Q: What does G₀W₀@r2SCAN + r2SCAN+rVV10 relaxation energies give for Ir on Al's site in In3AlAs4 (space group P-43m) (an ordered alloy) (remark: spin-orbit coupling matters here, and is left out; less sure for a partly filled d or f shell; not converged with the cell's size; not checked against measurements)?
A: The trap level Et − Ev (+2/+1) is 0.36 eV.

Q: What does HISS give for aluminum on the nitrogen site (AlN) in 2H-AlN (net magnetization 0 μB (q = +4), 1 μB (q = +3)) (remark: the same atoms are lower as another defect; one charge is never the lowest (negative U); an unsure charge correction; this method missed its lab check)?
A: The trap level Et − Ev (+4/+3) is 3.08 eV and the trap depth Ec − Et (+4/+3) is 3.54 eV.

Task: estimate the DD-r2SCAN result for a lanthanum–yttrium defect pair (LaZr–YZr) in Hf1 O4 Zr1 (space group Pc) (ordered alloy, ground-state structure in each charge state) (remark: the pair may not be bound; its two charges lie on unlike sites or axes; not checked against measurements).
Answer: trap level Et − Ev (0/−2) 1.35 eV, pressure coefficient of the (0/-2) charge transition level with respect to the valence band edge 6 meV/GPa and rate of change with pressure of EC − ET for the (0/-2) level 7 meV/GPa

Task: estimate the hybrid DFT (HSE06) result for Al-for-Se substitution in a freestanding monolayer of InSe (remark: the defect holds the carrier little better than the perfect sheet does; the same atoms are lower as another defect; such values missed their lab check).
Answer: trap level Et − Ev (+2/+1) -0.15 eV, trap depth Ec − Et (+2/+1) 2.42 eV and defect level ε(+2/+1) with respect to the vacuum level -6.59 eV

Task: estimate the hybrid DFT (HSE06) result for a carbon interstitial (C_i) in Al1 Ga1 Sb2 (space group P-4m2) (ordered phase of the alloy) (remark: a lower state may be missing; spin-orbit coupling matters here, and is left out; a charge may not be stable; this method missed its lab check).
Answer: trap level Et − Ev (+1/0) 0.11 eV, trap depth Ec − Et (+1/0) 0.98 eV, trap level Et − Ev (0/−1) 0.83 eV and trap depth Ec − Et (0/−1) 0.27 eV

Q: What does r2SCAN+rVV10 with HSE06 band edges give for carbon incorporated on the selenium sublattice (CSe) in orthorhombic Sb2Se3 (space group Pnma) (Wyckoff position 4c, coordinated by 3 Sb at an average distance of 2.87 Å)?
A: The trap level Et − Ev (+4/+2) is 0.40 eV, the trap depth Ec − Et (+4/+2) is 1.02 eV, the trap level Et − Ev (+2/−2) is 0.66 eV and the trap depth Ec − Et (+2/−2) is 0.76 eV.

Q: What does DFT (r2SCAN) give for a tin–tungsten defect pair (SnIn–WIn) in Ga1 In1 O4 Zn1 (space group P2/m) (ordered cation arrangement, In site with 6 O at 2.19 Å average plus In site with 6 O at 2.19 Å average, magnetization 1 μB in charge state +3, 2 μB in charge state +2, metastable geometry in charge state +2) (remark: the pair isn't bound at some charges; this method missed its lab check)?
A: The trap level Et − Ev (+3/+2) is 1.56 eV and the trap depth Ec − Et (+3/+2) is 0.23 eV.

Q: What does G₀W₀@r2SCAN + r2SCAN relaxation energies give for Ni on Y's site in rhombohedral YOF (space group R-3m) (remark: less sure for a partly filled d or f shell; an unsure finite-size correction; the carriers may be the host's own; a charge may not be stable; the host's gap may be too narrow; not converged with the cell's size; not checked against measurements)?
A: The trap level Et − Ev (−2/−3) is 7.01 eV.

Q: What does DD-r2SCAN give for silicon incorporated on the lanthanum sublattice (SiLa) in hexagonal La2O3 (space group P-3m1) (net magnetization 0 μB (q = +1), 1 μB (q = 0)) (remark: one charge is never the lowest (negative U); depends on the cell's size)?
A: The trap level Et − Ev (+1/0) is 5.23 eV and the trap depth Ec − Et (+1/0) is 0.80 eV.

Q: What does HISS give for rhenium incorporated on the indium sublattice (ReIn) in cubic In2O3 (In site, CN = 6 (O), d_avg = 2.19 Å, M = 1 μB (q = +3), 2 μB (q = +2)) (remark: this method missed its lab check)?
A: The trap level Et − Ev (+3/+2) is 1.86 eV and the trap depth Ec − Et (+3/+2) is 1.69 eV.

Q: What does r2SCAN+rVV10 with HSE06 band edges + a hydrogenic model with r2SCAN's band mass give for bismuth incorporated on the lead sublattice (BiPb) in galena (PbS) (space group Fm-3m) (remark: spin-orbit coupling matters here, and is left out; this method missed its lab check)?
A: The trap level Et − Ev (+1/0) is 0.80 eV and the trap depth Ec − Et (+1/0) is 0.00 eV.

Task: estimate the hybrid DFT (HSE06) result for an adatom of Sc on free-standing monolayer 2H-MoTe2 (remark: such values missed their lab check).
Answer: trap level Et − Ev (+2/+1) 0.24 eV, trap depth Ec − Et (+2/+1) 1.33 eV and defect level ε(+2/+1) with respect to the vacuum level -4.97 eV

Task: estimate the DD-RSH-CAM result for nickel incorporated on the gallium sublattice (NiGa) in CuAu-I GaAlAs2 (ordered phase of the alloy) (remark: may be too deep; less sure for a partly filled d or f shell; this method missed its lab check).
Answer: trap level Et − Ev (0/−1) 0.29 eV and trap depth Ec − Et (0/−1) 1.72 eV

Task: estimate the hybrid DFT (HSE06) result for Ir on In's site in InAl7N8 (space group Cm) (an ordered alloy) (remark: spin-orbit coupling matters here, and is left out; less sure for a partly filled d or f shell; the host's gap may be too narrow).
Answer: trap level Et − Ev (−1/−2) 4.13 eV and trap depth Ec − Et (−1/−2) 0.41 eV

Task: estimate the hybrid DFT (HSE06) result for a tungsten interstitial (W_i) in Cd1 Mg3 Te4 (space group P-43m) (ordered phase of the alloy) (remark: a lower state may be missing; spin-orbit coupling matters here, and is left out; less sure for a partly filled d or f shell; the host's gap may be too narrow; this method missed its lab check).
Answer: trap level Et − Ev (+3/+2) 0.76 eV and trap depth Ec − Et (+3/+2) 1.99 eV

Task: estimate the r2SCAN with HSE06 band edges result for rhodium incorporated on the aluminum sublattice (RhAl) in YAG (Y3Al5O12) (16a site, CN = 6 (O), d_avg = 1.92 Å) (remark: less sure for a partly filled d or f shell; a charge may not be stable; an unsure finite-size correction; the carriers may be the host's own; the host's gap may be too narrow).
Answer: trap level Et − Ev (+3/+2) 0.24 eV and trap depth Ec − Et (+3/+2) 6.02 eV